Simulation summary

orthorhombic AlTaO4 in Pbcn, #60, +1% uniaxial strain along [010] by DFT (PBEsol) → largest Ta–ligand distance in the first coordination shell 2.084 Å, mean transverse normal strain -0.290 %
orthorhombic TaNbO5 in Pmm2, #25 by DFT (PBE) → largest Ta–ligand distance in the first coordination shell 2.217 Å
monoclinic ordered Ta0.5Nb0.5N in C2/m, #12, at 1.5 GPa by r2SCAN meta-GGA → largest Ta–ligand distance in the first coordination shell 2.248 Å, volume change -0.475 %
monoclinic TaNb2AsO10 in Pm, #6, at 16 GPa by r2SCAN meta-GGA → largest Ta–ligand distance in the first coordination shell 2.158 Å, volume change -7.373 %